| Formula | Space group | Case | Functional | Remark | Result |
|---|---|---|---|---|---|
| AuAlTe2 | Ibam | bands: hse06, direction: fastest, kelvin: 300, field: 100, length: 50, mass: 0.086 | ensemble Monte Carlo (on r2SCAN's valleys corrected by HSE06, with an input set by hand) | with an input chosen by hand | peak electron drift velocity 1.81 10⁷ cm/s; applied field needed to bring electrons to 90% of their highest drift velocity 7.0 kV/cm; field strength at which the electron drift velocity vd peaks 10 kV/cm; (v_peak − vd(2E_peak))/v_peak for electrons 35 %; electron drift velocity vd at E = 100 kV/cm 0.42 10⁷ cm/s; average electron energy at 100 kV/cm 0.620 eV |
| K2V3O8 | P4bm | (201) surface | r2SCAN | may be polar | surface formation energy 0.5 J/m2 |
| orthorhombic Al2Cs2As2O7 | Imm2 | - | HSE06 | - | computed Eg (direct) 4.96 eV |
| Li2HgGeO4 | I-42m | - | HSE06 | - | computed Eg (direct) 3.08 eV |
| LaPdIn5 | P4/mmm | (113) surface | r2SCAN+rVV10 | - | WF 3.9 eV |
| schafarzikite-type zinc antimonite | - | - | r2SCAN | - | electronic dielectric constant 4.50; lowest Γ-point optical vibrational wavenumber 52 cm^-1; highest zone-centre phonon wavenumber with the longitudinal-optical (LO) correction 740 cm^-1; average frequency of the IR-active modes 144 cm^-1 |
| Ba4PdO6 | R-3c | - | HSE06 | - | computed Eg (direct) 2.90 eV; bandgap calculated with spin–orbit coupling (SOC) 2.89 eV |
| orthorhombic Sn3GeO8 | Immm | - | r2SCAN | - | net spin moment 0.0 μB per atom |
| CsNa2AsO4 | I-42m | - | r2SCAN | - | lattice contribution to the thermal conductivity at 300 K, maximized over direction (Boltzmann equation, r2SCAN functional) 1.64 W/(m K) |
| monoclinic potassium heptafluoroprotactinate(V) | C2/c | - | r2SCAN | - | net spin moment 0.0 μB per atom |
| Ho4HfIr5 | P4/mmm | - | r2SCAN | - | intraband plasma energy at the r2SCAN level 4.16 eV; 300 K resistivity of 8-nm-wide square nanowires calculated with the r²SCAN functional 13.3 micro-ohm cm; phonon-limited resistivity at 77 K from the Ziman formula (r2SCAN) 2.04 micro-ohm cm; electron transport lifetime τtr at 300 K (Drude model, r2SCAN) 28.2 fs; temperature coefficient of the phonon-limited resistivity at 300 K 0.346 % per K; r2SCAN electrical resistivity anisotropy ratio (max/min) 2.03 |
| orthorhombic Ti2HfO | Cmmm | - | r2SCAN | - | shear modulus of elasticity 108 GPa; modulus of elasticity in tension 264 GPa |